Simulation summary

rev-vdW-DF2 gives C2H6 on Ru(10-15) (remark: this method missed its lab check) an energy of adsorption (negative = exothermic) of -0.48 eV and a formation energy referenced to gas-phase CH4 and H2 of 0.24 eV.

ωB97M-V//r2SCAN+rVV10 gives ZrCl4/α-quartz SiO2(0001), geminal silanol density 9.7 nm⁻² (intact molecule, surface coverage 0.70 nm^-2) (remark: the same calculation in r2SCAN+rVV10 missed its lab check) an adsorption energy, defined as E(adsorbate/surface) − E(surface) − E(free adsorbate) of -1.31 eV.

r2SCAN+rVV10//rev-vdW-DF2 gives CH2CO on Ir(211) (remark: the same calculation in rev-vdW-DF2 missed its lab check) an energy of adsorption (negative = exothermic) of -2.44 eV and an E_form (ref. CH4(g), H2O(g), H2(g)) of 1.85 eV.

ωB97M-V//r2SCAN+rVV10 predicts that CH4 adsorbed on aminated monoclinic HfO2(001), with 3.8 bridging NH2 and 3.8 bridging OH per nm² (coverage 0.95 per nm², intact) (remark: not checked against measurements; the surface is metastable, as it has a lower form) has an adsorption energy, defined as E(adsorbate/surface) − E(surface) − E(free adsorbate) of -0.24 eV.

ωB97M-V//r2SCAN+rVV10 predicts that H2O adsorbed on zinc-blende ZnS(110), with one H2S for each top Zn, a third of them split into SH and H (coverage 0.82 per nm², intact) (remark: not checked against measurements; the surface is metastable, as it has a lower form) has an adsorption energy, defined as E(adsorbate/surface) − E(surface) − E(free adsorbate) of -0.51 eV.

rev-vdW-DF2//r2SCAN+rVV10 predicts that NO adsorbed on H-terminated Si(111), with one H on each top Si atom (intact molecule, surface coverage 0.87 nm^-2) (remark: not checked against measurements; at best metastable, as a reacted form is lower in r2SCAN+rVV10) has an adsorption energy, defined as E(adsorbate/surface) − E(surface) − E(free adsorbate) of -0.10 eV.

r2SCAN+rVV10 gives N2H4 adsorbed on the W(110)(2×1)-O surface with O in threefold hollows at 1/2 ML (intact molecule, surface coverage 0.88 nm^-2) (remark: not checked against measurements) an adsorption energy, defined as E(adsorbate/surface) − E(surface) − E(free adsorbate) of -1.68 eV.

rev-vdW-DF2 gives Mo((CH3)3CN)2Cl2 adsorbed on Mo(110) (remark: this method missed its lab check; some starts fell apart, so it may be short-lived) an energy of adsorption (negative = exothermic) of -5.53 eV and a formation energy E_f with respect to solid molybdenum and gaseous CH4, NH3, HCl and H2 of -0.20 eV.

RPBE//rev-vdW-DF2 gives CH3CHCHC(CH3)O adsorbed on the Si-terminated CoSi2(111) surface (remark: the same calculation in rev-vdW-DF2 missed its lab check) an energy of adsorption (negative = exothermic) of -0.24 eV and an E_form (ref. CH4(g), H2O(g), H2(g)) of 5.73 eV.

RPBE-D3//r2SCAN+rVV10 gives CF4 adsorbed on a bare Si0.5Ge0.5(100) slab, p(2×2), dimers buckled (intact molecule, surface coverage 0.82 nm^-2) (remark: the same calculation in r2SCAN+rVV10 missed its lab check; one random arrangement of the alloy) an adsorption energy, defined as E(adsorbate/surface) − E(surface) − E(free adsorbate) of -0.11 eV.

HSE06-D3//r2SCAN+rVV10 predicts that GaMe2(OiPr) adsorbed on hydroxylated α-Al2O3(0001), with 15.3 bridging OH per nm² (intact molecule, surface coverage 0.73 nm^-2) (remark: not checked against measurements; counts from the monomer, though the vapour can be largely dimers) has an adsorption energy, defined as E(adsorbate/surface) − E(surface) − E(free adsorbate) of -1.91 eV.

HSE06-D3//r2SCAN+rVV10 predicts that SiH(NMe2)3 adsorbed on fluorinated monoclinic ZrO2(-111), with 18.0 F per nm² (coverage 0.75 per nm², intact) (remark: not checked against measurements; the surface is metastable, as it has a lower form) has an adsorption energy, defined as E(adsorbate/surface) − E(surface) − E(free adsorbate) of -1.03 eV.

r2SCAN+rVV10//rev-vdW-DF2 predicts that CH3CH(CH3)CH3 adsorbed on Al/Ir-terminated IrAl(110) (remark: the same calculation in rev-vdW-DF2 missed its lab check) has an energy of adsorption (negative = exothermic) of -0.58 eV and a formation energy referenced to gas-phase CH4 and H2 of 1.58 eV.

rev-vdW-DF2 predicts that monomeric trimethylaluminum on bare IrO2(110) (intact molecule, surface coverage 0.83 nm^-2) (remark: the same calculation in r2SCAN+rVV10 missed its lab check; the thin slab distorts; counts from the monomer, though the vapour can be largely dimers; at best metastable, as a reacted form is lower in r2SCAN+rVV10) has an adsorption energy, defined as E(adsorbate/surface) − E(surface) − E(free adsorbate) of -1.94 eV.

optB88-vdW//rev-vdW-DF2 predicts that CH3NCH2 adsorbed on Si/Ti-terminated C54-TiSi2(131) (axes a < b < c) (remark: the same calculation in rev-vdW-DF2 missed its lab check) has an energy of adsorption (negative = exothermic) of -2.22 eV and an E_form (ref. CH4(g), NH3(g), H2(g)) of 0.83 eV.

rev-vdW-DF2 gives H2 adsorbed on Si-terminated tetragonal MoSi2(112) precovered with 16.9 F per nm² (1.24 nm² cell) (remark: this method missed its lab check on clean surfaces; the surface itself rearranges; may include a further rebuilding of the surface) an energy of adsorption (negative = exothermic) of -0.09 eV and an adsorption energy penalty vs. the clean surface (positive = weaker binding) of -0.03 eV.